{"formula": "Pt5ZnAl2", "sg": "Cmmm", "xc": "r²SCAN", "bulk resistivity times mean free path along the axis where the product is largest [×10⁻¹⁶ Ω m²]": 37.5}
{"formula": "ZrAuSn₂", "sg": "P4/mmm, no. 123", "xc": "r²SCAN", "bulk resistivity times mean free path along the axis where the product is largest [×10⁻¹⁶ Ω m²]": 12.8}
{"formula": "Sr4Ge5Si2", "sg": "P2/m", "xc": "r²SCAN", "bulk resistivity times mean free path along the axis where the product is largest [×10⁻¹⁶ Ω m²]": 32.3}
{"formula": "YSn₃Se₆", "sg": "P2₁/m, no. 11", "xc": "r2SCAN+rVV10", "bulk resistivity times mean free path along the axis where the product is largest [×10⁻¹⁶ Ω m²]": 150}
{"formula": "Bi₄As₃", "sg": "R3̄m, no. 166", "xc": "r2SCAN+rVV10", "bulk resistivity times mean free path along the axis where the product is largest [×10⁻¹⁶ Ω m²]": 12.4}
{"formula": "SrIr₄In₈", "sg": "I4/mmm, no. 139", "xc": "r²SCAN", "bulk resistivity times mean free path along the axis where the product is largest [×10⁻¹⁶ Ω m²]": 22.6}
{"formula": "ScZrCo₂Al", "sg": "Imm2, no. 44", "xc": "r²SCAN", "bulk resistivity times mean free path along the axis where the product is largest [×10⁻¹⁶ Ω m²]": 40.1}
{"formula": "Ba5Au4", "sg": "P21/c", "xc": "r²SCAN", "bulk resistivity times mean free path along the axis where the product is largest [×10⁻¹⁶ Ω m²]": 44.4}
{"formula": "ZrRh₅In₄", "sg": "P4/mmm, no. 123", "xc": "r²SCAN", "bulk resistivity times mean free path along the axis where the product is largest [×10⁻¹⁶ Ω m²]": 43.2}
{"formula": "Sc₂Pt₂Bi", "sg": "P4/mbm, no. 127", "xc": "r²SCAN", "bulk resistivity times mean free path along the axis where the product is largest [×10⁻¹⁶ Ω m²]": 25.0}
{"formula": "Hf₂NiPt", "sg": "Amm2, no. 38", "xc": "r²SCAN", "bulk resistivity times mean free path along the axis where the product is largest [×10⁻¹⁶ Ω m²]": 18.9}
{"formula": "MnAg3Au4", "sg": "I4/mmm", "xc": "r²SCAN", "bulk resistivity times mean free path along the axis where the product is largest [×10⁻¹⁶ Ω m²]": 13.3, "current spin polarisation P [%]": 35}
{"formula": "Nb₂Mn₃Pt", "sg": "R3̄m, no. 166", "xc": "r²SCAN", "bulk resistivity times mean free path along the axis where the product is largest [×10⁻¹⁶ Ω m²]": 23.9}
{"formula": "TaNb3In2C2", "sg": "P3m1", "xc": "r²SCAN", "bulk resistivity times mean free path along the axis where the product is largest [×10⁻¹⁶ Ω m²]": 23.7}
{"formula": "PrMgSi₂", "sg": "I4₁/amd, no. 141", "xc": "r²SCAN", "bulk resistivity times mean free path along the axis where the product is largest [×10⁻¹⁶ Ω m²]": 60.2}
{"formula": "PaPdPN", "sg": "P4/nmm, no. 129", "xc": "r²SCAN", "bulk resistivity times mean free path along the axis where the product is largest [×10⁻¹⁶ Ω m²]": 61.9}
{"formula": "YAm₂O₆", "sg": "Immm, no. 71", "xc": "r²SCAN", "bulk resistivity times mean free path along the axis where the product is largest [×10⁻¹⁶ Ω m²]": 37.4, "current spin polarisation P [%]": 100}
{"formula": "MoCoNi₃", "sg": "Cm, no. 8", "xc": "r²SCAN", "bulk resistivity times mean free path along the axis where the product is largest [×10⁻¹⁶ Ω m²]": 16.4, "current spin polarisation P [%]": 0.0}
{"formula": "Ti4Fe3Cu", "sg": "P4/mmm", "xc": "r²SCAN", "bulk resistivity times mean free path along the axis where the product is largest [×10⁻¹⁶ Ω m²]": 15.8, "current spin polarisation P [%]": 51}
{"formula": "Ni₉SiSb₂", "sg": "P4/mmm, no. 123", "xc": "r²SCAN", "bulk resistivity times mean free path along the axis where the product is largest [×10⁻¹⁶ Ω m²]": 20.9}
{"formula": "Sr₆Ag₅Ga", "sg": "Immm, no. 71", "xc": "r²SCAN", "bulk resistivity times mean free path along the axis where the product is largest [×10⁻¹⁶ Ω m²]": 22.3}
{"formula": "Au₅Zn₄Bi", "sg": "P4/mmm, no. 123", "xc": "r²SCAN", "bulk resistivity times mean free path along the axis where the product is largest [×10⁻¹⁶ Ω m²]": 16.4}
{"formula": "Hf₂BSb", "sg": "P6₃/mmc, no. 194", "xc": "r²SCAN", "bulk resistivity times mean free path along the axis where the product is largest [×10⁻¹⁶ Ω m²]": 15.5}
{"formula": "Ti₈Pt₇Al₁₅", "sg": "Imm2, no. 44", "xc": "r²SCAN", "bulk resistivity times mean free path along the axis where the product is largest [×10⁻¹⁶ Ω m²]": 235, "current spin polarisation P [%]": 5}